Calculated properties

| Crystal | Symmetry | Case | Method | Remark | Result |
|---|---|---|---|---|---|
| trigonal TiHf2S2Se4 | No. 156 | at 0.5 GPa | rVV10 | - | elastic stiffness coefficient c44 12.81 GPa; Poisson's ratio (Hill) 0.246 |
| trigonal GaAl4BAs6 | No. 156 | - | GFN1-xTB (tight binding) | - | elastic stiffness coefficient c44 25.13 GPa; Poisson's ratio (Hill) 0.327; Vickers hardness HV from an empirical formula 4.409 GPa; polycrystalline P-wave velocity 5.152 km/s; aggregate shear-wave velocity VS 2.612 km/s; Debye temperature from elastic constants 317.8 K |
| tetragonal Co5Al4Sn | No. 123 | - | PET-OMat-S (machine-learned potential) | - | elastic stiffness coefficient c44 83.82 GPa; Poisson's ratio (Hill) 0.294; polycrystalline P-wave velocity 6.166 km/s; aggregate shear-wave velocity VS 3.333 km/s; Debye temperature from elastic constants 478.8 K |
| tetragonal CrFeNi6 | No. 123 | - | MEAM (force field) | - | elastic stiffness coefficient c44 108.0 GPa; Poisson's ratio (Hill) 0.311; polycrystalline P-wave velocity 5.840 km/s; aggregate shear-wave velocity VS 3.056 km/s; Debye temperature from elastic constants 455.3 K |
| tetragonal YCu2AlGa | No. 107 | - | SevenNet-l3i5 (machine-learned potential) | - | elastic stiffness coefficient c44 22.14 GPa; Poisson's ratio (Hill) 0.390; polycrystalline P-wave velocity 4.338 km/s; aggregate shear-wave velocity VS 1.842 km/s; Debye temperature from elastic constants 239.2 K |
| tetragonal Ti3Au5 | No. 123 | - | PET-OMat-S (machine-learned potential) | - | elastic stiffness coefficient c44 61.95 GPa; Poisson's ratio (Hill) 0.402 |
| Cr4AgZnTe8 | F-43m | - | r2SCAN | - | elastic stiffness coefficient c44 20.02 GPa; largest local magnetic moment (spin contribution) 3.261 Bohr magnetons; Poisson's ratio (Hill) 0.347; polycrystalline P-wave velocity 3.626 km/s; aggregate shear-wave velocity VS 1.754 km/s; Debye temperature from elastic constants 196.1 K |
| tetragonal Ta2MnIr2NiZn2 | No. 115 | - | PET-OMat-S (machine-learned potential) | - | elastic stiffness coefficient c44 109.1 GPa; Poisson's ratio (Hill) 0.353; polycrystalline P-wave velocity 4.642 km/s; aggregate shear-wave velocity VS 2.210 km/s; Debye temperature from elastic constants 304.8 K |
| trigonal ordered Pb2SnSe2.5Te0.5 | No. 156 | - | PET-OMAD-S (machine-learned potential) | - | elastic stiffness coefficient c44 41.57 GPa; Poisson's ratio (Hill) 0.292; polycrystalline P-wave velocity 3.161 km/s; aggregate shear-wave velocity VS 1.713 km/s; Debye temperature from elastic constants 186.3 K |
| RbScSSe | R3m | on the lattice of KScSSe | SevenNet-l3i5 (machine-learned potential) | - | elastic stiffness coefficient c44 35.59 GPa; Poisson's ratio (Hill) 0.286; polycrystalline P-wave velocity 4.861 km/s; aggregate shear-wave velocity VS 2.661 km/s; Debye temperature from elastic constants 303.3 K |
| hexagonal Ba5Ga6 | No. 187 | - | PET-OMat-S (machine-learned potential) | - | elastic stiffness coefficient c44 12.07 GPa; Poisson's ratio (Hill) 0.255; polycrystalline P-wave velocity 2.916 km/s; aggregate shear-wave velocity VS 1.673 km/s; Debye temperature from elastic constants 175.1 K |
| LaNiBi | P63/mmc | - | PET-OMat-S (machine-learned potential) | - | elastic stiffness coefficient c44 35.98 GPa; Poisson's ratio (Hill) 0.346; polycrystalline P-wave velocity 3.391 km/s; aggregate shear-wave velocity VS 1.645 km/s; Debye temperature from elastic constants 187.9 K |
| hexagonal TiCoSn | No. 189 | - | PET-OMat-S (machine-learned potential) | - | elastic stiffness coefficient c44 89.98 GPa; Poisson's ratio (Hill) 0.323; polycrystalline P-wave velocity 5.267 km/s; aggregate shear-wave velocity VS 2.694 km/s; Debye temperature from elastic constants 357.2 K |
| tetragonal Ca3BeN2O | No. 123 | - | MACE-MPA-0 (machine-learned potential) | - | elastic stiffness coefficient c44 37.97 GPa; Poisson's ratio (Hill) 0.261; polycrystalline P-wave velocity 7.699 km/s; aggregate shear-wave velocity VS 4.376 km/s; Debye temperature from elastic constants 593.1 K |
| hexagonal AlSH | No. 187 | - | PET-OMAD-S (machine-learned potential) | - | elastic stiffness coefficient c44 5.32 GPa; Poisson's ratio (Hill) 0.438 |
| hexagonal PtCu15 | No. 187 | - | SevenNet-l3i5 (machine-learned potential) | - | elastic stiffness coefficient c44 39.89 GPa; Poisson's ratio (Hill) 0.374; polycrystalline P-wave velocity 4.679 km/s; aggregate shear-wave velocity VS 2.096 km/s; Debye temperature from elastic constants 306.6 K |
| AuNiAl2 | P3m1 | - | PET-OMat-S (machine-learned potential) | - | elastic stiffness coefficient c44 48.72 GPa; Poisson's ratio (Hill) 0.375; polycrystalline P-wave velocity 4.380 km/s; aggregate shear-wave velocity VS 1.957 km/s; Debye temperature from elastic constants 265.7 K |
| rhombohedral In3IrO6 | No. 148 | - | MACE-MPA-0 (machine-learned potential) | - | elastic stiffness coefficient c44 46.37 GPa; Poisson's ratio (Hill) 0.349; polycrystalline P-wave velocity 4.944 km/s; aggregate shear-wave velocity VS 2.379 km/s; Debye temperature from elastic constants 338.4 K |
| rhombohedral ordered Mg0.5Cd0.5In2Se4 | No. 160 | - | PET-OMat-S (machine-learned potential) | - | elastic stiffness coefficient c44 11.57 GPa; Poisson's ratio (Hill) 0.369; polycrystalline P-wave velocity 3.557 km/s; aggregate shear-wave velocity VS 1.620 km/s; Debye temperature from elastic constants 180.4 K |
| tetragonal Mn2Fe3Pt2Ni3 | No. 123 | - | PET-OMat-S (machine-learned potential) | - | elastic stiffness coefficient c44 98.80 GPa; Poisson's ratio (Hill) 0.322; polycrystalline P-wave velocity 4.920 km/s; aggregate shear-wave velocity VS 2.520 km/s; Debye temperature from elastic constants 359.4 K |
| trigonal Ge2MgS2Te | No. 164 | - | MACE-MPA-0 (machine-learned potential) | - | elastic stiffness coefficient c44 38.80 GPa; Poisson's ratio (Hill) 0.296; polycrystalline P-wave velocity 4.730 km/s; aggregate shear-wave velocity VS 2.545 km/s; Debye temperature from elastic constants 301.2 K |
| hexagonal MoMnGe | No. 189 | - | PET-OMat-S (machine-learned potential) | doubtful: it relaxed to a cell whose proportions differ from the given one's by over 8% | elastic stiffness coefficient c44 104.2 GPa; Poisson's ratio (Hill) 0.260; polycrystalline P-wave velocity 4.422 km/s; aggregate shear-wave velocity VS 2.518 km/s; Debye temperature from elastic constants 344.7 K |
| trigonal YbCd2P2 | No. 164 | - | MACE-MPA-0 (machine-learned potential) | - | elastic stiffness coefficient c44 35.48 GPa; Poisson's ratio (Hill) 0.266; polycrystalline P-wave velocity 4.003 km/s; aggregate shear-wave velocity VS 2.261 km/s; Debye temperature from elastic constants 265.0 K |
| trigonal SrPb2Te3 | No. 164 | - | PET-OMAD-S (machine-learned potential) | - | elastic stiffness coefficient c44 36.07 GPa; Poisson's ratio (Hill) 0.268; polycrystalline P-wave velocity 3.045 km/s; aggregate shear-wave velocity VS 1.715 km/s; Debye temperature from elastic constants 174.4 K |